HSE run on beta-Si₃N₄, germanium atom occupying a nitrogen lattice site (Ge_N), charge 0, spin 1/2, on the N site with 3 Si at a mean 1.73 Å, about C3h symmetry, nucleus: N with 3 Si at 1.71 to 1.74 Å, 3.04 Å from the atom with the most spin, mean of 6 alike (remark: this charge is never the stable one) finished: ¹⁴N isotropic hyperfine coupling constant = 5.51 MHz, ¹⁴N dipolar HFCC A_dip (A∥ = A_iso + 2A_dip) = 0.82 MHz, C_Q(¹⁴N) = -2.20 MHz, asymmetry parameter η = 0.34, site spin magnetisation (Voronoi-cell integration) = 0.017 electrons, spin-up minus spin-down s occupation in the atom's PAW sphere = 0.002 electrons
HSE run on wurtzite GaN, aluminum atom occupying a gallium lattice site paired with the nitrogen self-interstitial (Al_Ga–Nᵢ), charge +2, spin 1/2, about C1 symmetry, nucleus: N with 1 N at 1.18 Å and 2 Ga at 2.06 to 2.12 Å, 1.18 Å from the atom with the most spin finished: ¹⁴N isotropic hyperfine coupling constant = 2.51 MHz, ¹⁴N dipolar HFCC A_dip (A∥ = A_iso + 2A_dip) = 16.9 MHz, C_Q(¹⁴N) = 4.46 MHz, asymmetry parameter η = 0.16, site spin magnetisation (Voronoi-cell integration) = 0.270 electrons, spin-up minus spin-down s occupation in the atom's PAW sphere = 0.004 electrons
PBEsol on HSE06 geometries run on w-AlN, aluminum vacancy paired with a nitrogen vacancy (V_Al–V_N), charge +1, spin 1/2, about C1 symmetry, nucleus: N with 3 Al at 1.86 to 1.88 Å, with the most spin finished: ¹⁴N isotropic hyperfine coupling constant = 19.4 MHz, ¹⁴N dipolar HFCC A_dip (A∥ = A_iso + 2A_dip) = 28.0 MHz, C_Q(¹⁴N) = 3.98 MHz, site spin magnetisation (Voronoi-cell integration) = 0.622 electrons
DD-PBE0 on HSE06 geometries run on sinoite (Si₂N₂O), boron atom occupying a silicon lattice site (B_Si), charge 0, spin 1/2, about C1 symmetry, nucleus: N with 1 B at 1.56 Å and 2 Si at 1.72 Å, 2.6 Å from the atom with the most spin finished: ¹⁴N isotropic hyperfine coupling constant = 1.43 MHz, ¹⁴N dipolar HFCC A_dip (A∥ = A_iso + 2A_dip) = 1.97 MHz, C_Q(¹⁴N) = -2.18 MHz, site spin magnetisation (Voronoi-cell integration) = 0.034 electrons